Simulation summary

crystal & case & functional & remark & energy of the vertical 0 → -1 charge transition level measured from the valence band edge of amorphous Al2O3 [eV] & Franck-Condon relaxation energy in charge state -1 after the vertical transition from 0 [eV] & ΔQ = (Σ m_i ΔR_i²)^½ between charge states 0 and -1 [amu^½ Å] \\
\hline
interstitial H near the interface of amorphous Al2O3 on amorphous SiO2 & 1.5 Å into the amorphous SiO2 from interface 2, bonded to 1 O at charge +1, bonded to 1 Al at charge -1 & hybrid DFT (HSE06) & one site in one model; a metastable level; its depth differs with its charge; this method missed its lab check; includes rebonding & 5.19 & 3.37 & 7.9 \\